Computed values

Ge, sulfur-carbon pair (S$_{\mathrm{Ge}}$–C$_{\mathrm{Ge}}$), at the measured lattice, charge 0, C3v symmetry, local vibrational mode: the 2nd highest of 2 by RPBE -> harmonic frequency calculated in the 64-atom host supercell with one k-point 297 cm-1
o-HfO$_{2}$ (Pca2$_{1}$), hydrogen-hydrogen pair (H$_{\mathrm{i}}$–H$_{\mathrm{i}}$), charge -2, C1 symmetry, local vibrational mode: the 6th highest of 6, shared by the defect's H and H by DFT-r2SCAN -> harmonic frequency 908 cm-1